First-principles data

The reaction WF6 → WF5* + F* at a full inhibitor layer of acetylacetone (enol) (bound by Hacac + NH2* → C5H7O2* + NH3; 3.4 per nm²), less one molecule per cell, on amorphous Si3N4 with 4.3 NH2 and 4.3 NH per nm² (1.16 nm² cell) was studied in r2SCAN+rVV10 (remark: an unconfirmed saddle; one patch of a glass that a learned potential made; the slab has a lower form), where its W–N distance between the reacting atoms in the transition state equals 2.03 angstrom, its F–Si distance between the reacting atoms in the transition state equals 1.76 angstrom, its W–F distance between the reacting atoms in the transition state equals 2.19 angstrom and its N–Si distance between the reacting atoms in the transition state equals 2.49 angstrom.